Calculated properties

clean Cu(100), ordered monolayer of the phosphonic acid C8H19O3P (R-PO(OH)2 → RPO3* + H2, R = octyl), Γ = 5.26 molecules nm⁻², 2/cell by rev-vdW-DF2 => number of gauche dihedrals in the tail chains 0 per cell, average number of bonds to the surface 4.5 per molecule, average O(molecule)–Cu(surface) bond distance 2.02 Å
bare W(110), ordered monolayer of the alkyne C6H10 (R-C≡CH → RCC* + ½ H2, R = butyl), 3.54 molecules per nm², 1 per cell by rev-vdW-DF2 => number of gauche dihedrals in the tail chains 0 per cell, average number of bonds to the surface 6 per molecule, average C(molecule)–W(surface) bond distance 2.22 Å
bare α-Al2O3(0001), ordered monolayer of the amine C12H27N (R-NH2 → RNH2*, R = dodecyl), 3.41 molecules per nm², 2 per cell by rev-vdW-DF2 => number of gauche dihedrals in the tail chains 0 per cell, average number of bonds to the surface 1 per molecule, average N(molecule)–Al(surface) bond distance 1.99 Å
(1̄11) face of bare monoclinic ZrO₂, ordered monolayer of the thiol C18H38S (R-SH → RS* + H*, R = octadecyl, H* on a surface anion), Γ = 2.25 molecules nm⁻², 1/cell by rev-vdW-DF2 => number of gauche dihedrals in the tail chains 0 per cell, average number of bonds to the surface 2 per molecule, average S(molecule)–Zr(surface) bond distance 2.75 Å
bare anatase TiO2(101), ordered monolayer of the phosphonic acid C12H27O3P (R-PO(OH)2 → RPO3H* + H*, R = dodecyl, H* on a surface anion), 2.58 molecules per nm², 1 per cell by rev-vdW-DF2 => number of gauche dihedrals in the tail chains 0 per cell, average number of bonds to the surface 2 per molecule, average O(molecule)–Ti(surface) bond distance 2.01 Å
(001) face of bare monoclinic WO₃, ordered monolayer of the amine C18H39N (R-NH2 → RNH2*, R = octadecyl), Γ = 1.84 molecules nm⁻², 1/cell by rev-vdW-DF2 => number of gauche dihedrals in the tail chains 0 per cell, average number of bonds to the surface 1 per molecule, adsorbate–surface N–W bond length 2.36 Å
bare Mo(110), ordered monolayer of the thiol C11H24S (R-SH → RS* + ½ H2, R = undecyl), 4.09 molecules per nm², 2 per cell by rev-vdW-DF2 => number of gauche dihedrals in the tail chains 0 per cell, average number of bonds to the surface 3.5 per molecule, average S(molecule)–Mo(surface) bond distance 2.52 Å
bare monoclinic HfO2(001), ordered monolayer of the phosphonic acid C10H6F17O3P (R-PO(OH)2 → RPO3H* + H*, R = 1H,1H,2H,2H-perfluorodecyl, H* on a surface anion), 3.79 molecules per nm², 1 per cell by rev-vdW-DF2 (remark: includes a rearrangement of the surface) => number of gauche dihedrals in the tail chains 0 per cell, average number of bonds to the surface 3 per molecule, average O(molecule)–Hf(surface) bond distance 2.30 Å
α-SiO₂(0001) (quartz) bearing 9.7 geminal Si-OH groups per nm², ordered monolayer of the aminosilane C15H35NOSi (O-H* + R-SiMe2(NMe2) → O-SiMe2R* + HNMe2, R = 11-hydroxyundecyl), Γ = 2.44 molecules nm⁻², 2/cell by rev-vdW-DF2 => number of gauche dihedrals in the tail chains 1 per cell, average number of bonds to the surface 1 per molecule, average Si(molecule)–O(surface) bond distance 1.70 Å
clean Ag(111), ordered monolayer of the thiol C8H18S (R-SH → RS* + ½ H2, R = octyl), Γ = 3.97 molecules nm⁻², 2/cell by rev-vdW-DF2 (remark: without the metal adatoms that real thiolates bind) => number of gauche dihedrals in the tail chains 0 per cell, average number of bonds to the surface 2.5 per molecule, average S(molecule)–Ag(surface) bond distance 2.58 Å
Si(100)-(2×1), with one H on each dimer atom, ordered monolayer of the alkene C13H27N (Si-H* + R-CH=CH2 → Si-CH2CH2R*, R = 11-aminoundecyl), 3.38 molecules per nm², 2 per cell by rev-vdW-DF2 => number of gauche dihedrals in the tail chains 0 per cell, average number of bonds to the surface 1 per molecule, average C(molecule)–Si(surface) bond distance 1.91 Å
clean Rh(111), ordered monolayer of the thiol C8H18S (R-SH → RS* + ½ H2, R = octyl), Γ = 4.02 molecules nm⁻², 1/cell by rev-vdW-DF2 => number of gauche dihedrals in the tail chains 0 per cell, average number of bonds to the surface 3 per molecule, average S(molecule)–Rh(surface) bond distance 2.50 Å
(0001) face of beta-Si₃N₄ covered with 6.0 OH and 6.0 NH per nm², ordered monolayer of the aminosilane C8H21NSi (O-H* + R-SiMe2(NMe2) → O-SiMe2R* + HNMe2, R = butyl), Γ = 2 molecules nm⁻², 1/cell by rev-vdW-DF2 => number of gauche dihedrals in the tail chains 0 per cell, average number of bonds to the surface 1 per molecule, adsorbate–surface Si–O bond length 1.68 Å
clean TiN(100) surface, ordered monolayer of the thiol C10H5F17S (R-SH → RS* + ½ H2, R = 1H,1H,2H,2H-perfluorodecyl), Γ = 2.8 molecules nm⁻², 1/cell by rev-vdW-DF2 => number of gauche dihedrals in the tail chains 0 per cell, average number of bonds to the surface 2 per molecule, average S(molecule)–Ti(surface) bond distance 2.63 Å
4H-SiC(0001), with one OH on each top Si atom, ordered monolayer of the silanetriol C18H40O3Si (O-H* + R-Si(OH)3 → O-Si(OH)2R* + H2O, R = octadecyl), Γ = 4.07 molecules nm⁻², 1/cell by rev-vdW-DF2 (remark: on the hexagonally stacked one of this polytype's two terraces; the silanes aren't cross-linked) => number of gauche dihedrals in the tail chains 0 per cell, average number of bonds to the surface 1 per molecule, adsorbate–surface Si–O bond length 1.66 Å
clean Au(111), ordered monolayer of the carboxylic acid C5H10O2 (R-COOH → RCOO* + ½ H2, R = butyl), Γ = 5.49 molecules nm⁻², 2/cell by rev-vdW-DF2 (remark: without the herringbone reconstruction) => number of gauche dihedrals in the tail chains 0 per cell, average number of bonds to the surface 2 per molecule, average O(molecule)–Au(surface) bond distance 2.23 Å